We ran r²SCAN on the neutral Sb vacancy (V_Sb) (next to 1 Al and 3 In) in ordered In₀.₅Al₀.₅Sb (#156) (36 atoms per supercell, pure elements as reference) (remark: doubtful) and found that its formation enthalpy is 2.33 eV. When a neutral Se-on-Te antisite (site 3 of 8) in a sheet of Bi5SbSeTe8 (30-atom cell, from the pure elements) is calculated with PBE+D3(BJ) (remark: doubtful: it includes the strain energy of another functional's geometry), the formation enthalpy is -0.37 eV. When the neutral Ti vacancy (V_Ti) (site 2 of 2) in ordered Ba₀.₅Sr₀.₅TiO₃ (#160) (30 atoms per supercell, pure elements as reference) is calculated with optB88-vdW (remark: doubtful: it includes the strain energy of another functional's geometry), the formation enthalpy is 14.68 eV. When the neutral Te vacancy (V_Te) in ZnTe (#119) (Zn-rich chemical potentials, 32 atoms per supercell, biaxial ε_∥ = -1.2% in (001)) is calculated with GGA-PBE, the formation enthalpy is 1.95 eV. When the neutral Y vacancy (V_Y) in a sheet of YCI (24 atoms per supercell, pure elements as reference) is calculated with GGA-PBEsol, the formation enthalpy is 4.57 eV. We ran PBE+D3(BJ) on the neutral Te vacancy (V_Te) in defect chalcopyrite CdGa₂Te₄ (35 atoms per supercell, pure elements as reference) (remark: doubtful: it includes the strain energy of another functional's geometry) and found that its formation enthalpy is 2.13 eV. We ran AM05 on a neutral B interstitial in RuO2 (P42/mnm) (24-atom cell, Ru-rich) (remark: doubtful: it includes the strain energy of another functional's geometry) and found that its formation enthalpy is -1.51 eV. We ran PET-MAD-S 1.6 (machine-learned potential) on neutral interstitial H (Hᵢ) in ordered Sn₀.₂₅Ge₀.₇₅ (#156) (Sn-rich case, periodic cell with 32 atoms) and found that its formation enthalpy is 1.28 eV. When a neutral O vacancy (next to 1 Cd and 3 Ga) in MgCdGa4O8 (F-43m) (28-atom cell, from the pure elements) is calculated with GGA-PBE, the formation enthalpy is 3.52 eV. We ran GGA-PBEsol on the neutral Au vacancy (V_Au) (next to 7 In and 1 Sn) in Au₂In₃Sn (#160) (24 atoms per supercell, pure elements as reference) and found that its formation enthalpy is 1.24 eV. We ran GGA-PBEsol on a neutral Se self-interstitial (Seᵢ) in ordered SnS₁.₅Se₀.₅ (#46) (24 atoms per supercell, pure elements as reference) (remark: doubtful: it includes the strain energy of another functional's geometry) and found that its formation enthalpy is 1.06 eV. When a neutral S vacancy in 1T-LiTiS2 (P-3m1) (36-atom cell, from the pure elements) is calculated with GGA-PBEsol, the formation enthalpy is 3.24 eV. We ran PET-MAD-S 1.6+D3(BJ) (machine-learned potential) on a neutral In antisite on the Ga site (In_Ga) (site 2 of 3) in InGa₃Al₂N₆ (#156) (36 atoms per supercell, pure elements as reference) and found that its formation enthalpy is 1.40 eV. When the neutral Al vacancy (V_Al) in MoSi2-type OsAl₂ (Os-rich chemical potentials, 27 atoms per supercell, biaxial ε_∥ = -1.6% in (001)) is calculated with GGA-PBE, the formation enthalpy is 2.33 eV. We ran GGA-PBEsol on the neutral O vacancy (V_O) in NaCuO (#139) (36 atoms per supercell, pure elements as reference) and found that its formation enthalpy is 3.96 eV. We ran GGA-PBE on the neutral Nb vacancy (V_Nb) in a sheet of NbO₂ (biaxial ε_∥ = +1%, cell size 36 atoms, Nb-rich chemical potentials) and found that its formation enthalpy is 1.62 eV. We ran PET-MAD-S 1.6 (machine-learned potential) on the neutral Sn vacancy (V_Sn) in zinc-blende Sn₀.₅Ge₀.₅ (Sn-rich case, periodic cell with 32 atoms) and found that its formation enthalpy is 2.92 eV. We ran GGA-PBEsol on the neutral Zn vacancy (V_Zn) (site 2 of 2) in CdHg₃Zn₂Te₆ (#156) (36 atoms per supercell, pure elements as reference) and found that its formation enthalpy is 1.99 eV. We ran LDA on the neutral Ga vacancy (V_Ga) (site 2 of 3) in Ga₃Al₃P₂As₄ (#156) (36 atoms per supercell, pure elements as reference) (remark: doubtful: it includes the strain energy of another functional's geometry) and found that its formation enthalpy is 3.45 eV. When the neutral Zn vacancy (V_Zn) in ordered Mg₀.₅Zn₀.₅O (#160) (28 atoms per supercell, pure elements as reference) is calculated with r²SCAN, the formation enthalpy is 6.45 eV. When a neutral Ga vacancy (site 2 of 5) in Au4Ga7Al (Amm2) (24-atom cell, from the pure elements) is calculated with GGA-PBEsol, the formation enthalpy is 1.22 eV. When a neutral Na vacancy (11-fold site) in Na6GeSe (P-6m2) (24-atom cell, from the pure elements) is calculated with GGA-PBE, the formation enthalpy is 0.00 eV. When the neutral Co vacancy (V_Co) (next to 3 Co, 6 Ge and 2 Ni) in NiCo₂Ge₂ (#156) (30 atoms per supercell, pure elements as reference) is calculated with LDA, the formation enthalpy is 0.97 eV. When a neutral Br vacancy (next to 1 Li) in Cs4LiFeBr8 (P4/mmm) (28-atom cell, from the pure elements) is calculated with GGA-PBEsol, the formation enthalpy is 0.16 eV. We ran LAK on a neutral Sn vacancy (site 3 of 3) in SnSi3 (R3) (24-atom cell, Si-rich) (remark: doubtful: it includes the strain energy of another functional's geometry) and found that its formation enthalpy is 3.73 eV. We ran LDA on a neutral Se vacancy (3-fold site) in a sheet of Sb4SSe2Te3 (20-atom cell, from the pure elements) (remark: doubtful: it includes the strain energy of another functional's geometry) and found that its formation enthalpy is 1.35 eV. We ran PET-OMat-S+D3(BJ) (machine-learned potential) on a neutral Ti-on-Sn antisite (next to 6 S) in TiSnS3Se (P3m1) (36-atom cell, from the pure elements) and found that its formation enthalpy is -2.08 eV. When the neutral Si vacancy (V_Si) (next to 1 Mo, 3 Nb, 9 Si and 1 Ti) in TiNb₂MoSi₈ (#21) (24 atoms per supercell, pure elements as reference) is calculated with PET-OMAD-S (machine-learned potential), the formation enthalpy is 1.91 eV. We ran PBE+D3(BJ) on a neutral H interstitial in nevskite (BiSe) (P-3m1) (36-atom cell, Bi-rich) and found that its formation enthalpy is 1.02 eV. We ran WC on the neutral Ta vacancy (V_Ta) in ordered Ta₀.₂₅Nb₀.₇₅C (#221) (32 atoms per supercell, pure elements as reference) (remark: doubtful: it includes the strain energy of another functional's geometry) and found that its formation enthalpy is 5.21 eV. We ran BLYP on a neutral Sb vacancy (site 1 of 3) in In5As2Sb3 (Cm) (30-atom cell, from the pure elements) (remark: doubtful: it includes the strain energy of another functional's geometry) and found that its formation enthalpy is 1.40 eV. We ran PET-OMat-S+D3(BJ) (machine-learned potential) on the neutral N vacancy (V_N) (site 1 of 2) in beta-Si₃N₄ (#176) (N-rich case, periodic cell with 28 atoms) and found that its formation enthalpy is 5.19 eV.